Simulation summary

Within HSE06 hybrid DFT, B4N2PAs (P3m1, No. 156) (under an applied pressure of 3 GPa) is found to have a lowest q = 0 optical phonon frequency ν_opt (minus sign if imaginary) of 136.2 1/cm. Within r2SCAN meta-GGA, Ba4Hf3O10 (I4/mmm, No. 139) (under an applied pressure of 2 GPa) is found to have a unit cell dimension a of 4.158 Å, a unit cell dimension c of 30.01 Å, a density ρ of 7.968 g/cm³, an average nearest-neighbour interatomic distance of 2.242 Å, a minimum first-shell distance around Ba of 2.625 Å and a largest Ba–ligand distance in the first coordination shell of 2.951 Å. PdPtZn10 (C2/m, No. 12) was studied in DFT (PBEsol) (remark: without LO-TO splitting), where its maximum zone-center phonon frequency (no LO-TO splitting) equals 216 1/cm. Ru4CoAl5 (P4/mmm) was studied in optB88-vdW, where its formation energy from the elements equals -0.64 eV/atom. Within HSE06 hybrid DFT, Ta5Pt2 (I4/mmm, No. 139) is found to have a formation energy from the elements of -0.46 eV/atom. CsBaBr3 (Pnma) was studied in r2SCAN meta-GGA, where its computed Eg equals 5.02 eV. Within r2SCAN meta-GGA, Ca5Se4Te (I4/m, No. 87) ((001)-plane biaxial strain: -2%) is found to have a strain energy per atom of 9.035 meV/atom and an average in-plane stress (σxx + σyy)/2 (tensile > 0) of -2.781 GPa. Within r2SCAN meta-GGA, CdBe4S2Se3 (Imm2, No. 44) (uniaxial strain ε = +1.5% along [010]) is found to have a cell volume per atom of 18.1 Å3/atom. Within SOGGA, In2Ga3As4Sb (Cm) is found to have a formation energy from the elements of -0.17 eV/atom. Within DD-r²SCANH, RbNa2BN2 (I4/mmm, No. 139) (cell parameters taken from KNa2BN2) is found to have a computed lowest direct band-gap energy E_dir of 5.355 eV. Within HSEsol+SOC, AgCu (Pmma) is found to have a density of states within about 0.2 eV of the Fermi energy of 0.228 states/eV per atom and an average Fermi velocity of 12.10 10⁵ m/s. Within TM, InBSb2 (P-4m2, No. 115) (uniaxial strain ε = +1.6% along [001]) is found to have a density of states within about 0.2 eV of the Fermi energy of 0.147 states/eV per atom, a strain energy per atom of 1.552 meV/atom and an applied uniaxial stress (σ > 0 for tension) of 1.167 GPa.